crystal & symmetry & method & result \\
\hline
Sc$_{5}$NiPd$_{2}$ & Pbam, no. 55 & r²SCAN & mean Bader atomic volume of scandium 12.5 Å^3; mean Bader atomic volume of nickel 28.9 Å^3; mean Bader atomic volume of palladium 30.8 Å^3 \\
La$_{6}$CuSb$_{2}$ & P$\bar{6}$2m, no. 189 & r2SCAN+rVV10 & B$_{0}$ 46 GPa \\
RbGd(NH2)4 & C2/c & HSE & calculated minimum vertical gap between the valence and conduction bands 4.09 eV \\
Li$_{5}$Sr$_{2}$Ag$_{5}$ & Pmmm, no. 47 & r²SCAN & visible light transmittance of a 10 nm film 50 %; width of the energy range where the principal components of Re ε differ in sign 0.00 eV; average interband ε₂ between 800 and 2500 nm 35 \\